Simulation summary

1. tetragonal VMoCo2Si2 (vanadium molybdenum cobalt silicide) in P-4m2: DFT (PBE) (remark: doubtful) electronic density of states near the Fermi level (within about 0.2 eV) 0.962 states/eV per atom